Computed values

Compound  Symmetry  Functional  Image contrast of the mask's dense lines [%]  Mask-induced best-focus difference between two pitches [nm]
SrLaBi  No. 139  Meep, on r2SCAN  93.7  13.1
ZnAl2Si  P4/mmm  Meep, on r2SCAN+rVV10  93.4  19.2
NdPd2O4  No. 88  Meep, on r2SCAN  100  9.0
K2Cd3GeAs4  No. 8  Meep, on r2SCAN  92.7  12.3
TaNb2Ga  No. 65  Meep, on r2SCAN  90.6  10.9
Ti3IrO  No. 63  Meep, on r2SCAN  92.5  11.4
VWMnCo9  No. 160  Meep, on r2SCAN  92.5  13.6
CoPtSn4  No. 123  Meep, on r2SCAN  92.1  12.2
BaRuSi  P4/nmm  Meep, on r2SCAN  97.5  7.3
MnIr2  No. 8  Meep, on r2SCAN  92.5  11.7
CrCo3  No. 187  Meep, on r2SCAN  93.4  13.6
Ti2WTc  Fm-3m  Meep, on r2SCAN  91.2  13.4
Ba2IrO4  No. 139  Meep, on r2SCAN  99.9  10.2
ScRu2B3  No. 63  Meep, on r2SCAN  96.1  6.2
Mg2NiGe  No. 11  Meep, on r2SCAN  92.8  13.9
NiAuIn4  No. 123  Meep, on r2SCAN  93.6  16.4